DFT results

InSnBi (P3m1) by mBEEF => formation energy 0.11 eV/atom
RhMo₃ (Pm-3n) by DFT-HSE06 => formation energy 0.05 eV/atom
Mg2Zn4S4TeSe (Cm) by LAK (remark: doubtful: it includes the strain energy of another functional's geometry) => formation energy -1.13 eV/atom
PdCo₅ (P-6m2) by RPA@PBEsol (remark: doubtful: it includes the strain energy of another functional's geometry) => formation energy 0.01 eV/atom
GaCu₂RuSc₄ (R-3m) by SevenNet-0 (machine-learned potential) => formation energy -0.51 eV/atom
beta-CuRbC₂ by DFT-PBEsol => formation energy 0.37 eV/atom
RbKCu2C4 (Pmmm), 2 + 2 superlattice by DFT-PBEsol => formation energy 0.38 eV/atom
Ta₂YLaO₈ (P2/c), 2/2 superlattice by BLYP (remark: doubtful: it includes the strain energy of another functional's geometry) => formation energy -3.54 eV/atom
NbPtGe (Pnma) by MS-PBEl (remark: doubtful: it includes the strain energy of another functional's geometry) => formation energy -0.65 eV/atom
CrMnWReTa₄ (Pm), 2/2 superlattice by DFT-HSE06 => formation energy 0.05 eV/atom
NbTaS (P2₁/m), 2/2 superlattice by DFT (LDA) (remark: doubtful: it includes the strain energy of another functional's geometry) => formation energy -0.79 eV/atom
AlLaTe₂ (Pm) by DFT-r2SCAN => formation energy -1.23 eV/atom
Ir₄CoFeMo₂ (Pmmm), 2/2 superlattice by DFT-r2SCAN => formation energy -0.09 eV/atom
Nb₂B₃ (Cmcm) by RPA@r2SCAN (remark: doubtful: it includes the strain energy of another functional's geometry) => formation energy -0.80 eV/atom
niobium diboride (NbB₂) (R-3m) by rSCAN (remark: doubtful: it includes the strain energy of another functional's geometry) => formation energy -0.66 eV/atom [measured: NbB2 (P6/mmm): formation enthalpy -60 kcal/mol (298 K)]
Al₂AgS₃Br (Cm) by DFT (LDA) (remark: doubtful: it includes the strain energy of another functional's geometry) => formation energy -0.99 eV/atom
Ir2PtNi (I-4m2) by RPA@r2SCAN => formation energy 0.00 eV/atom
CoNiIr4Si4 (P-3m1), 2 + 2 superlattice by r2SCAN+rVV10 => formation energy -0.58 eV/atom
ScSe₂ (P4/nmm) by DFT-r2SCAN => formation energy -1.45 eV/atom
Y₂SrSe₂S₂ (P2/m), 1/1 superlattice by vdW-DF3-opt2 (remark: doubtful: it includes the strain energy of another functional's geometry) => formation energy -2.14 eV/atom
CdNi₃ (P6₃/mmc) by DFT-HSE06 (remark: doubtful: the cell isn't fully relaxed) => formation energy 0.05 eV/atom
ordered Sr₀.₅Ca₀.₅RhO (Pmmm), 2/2 superlattice by DFT-r2SCAN => formation energy -1.41 eV/atom
Sn₂CaSe₃ (P-3m1) by PET-MAD-S 1.6 (machine-learned potential) => formation energy -1.02 eV/atom
ordered Cd₀.₅Zn₀.₅S (R3m) by DFT-r2SCAN => formation energy -0.85 eV/atom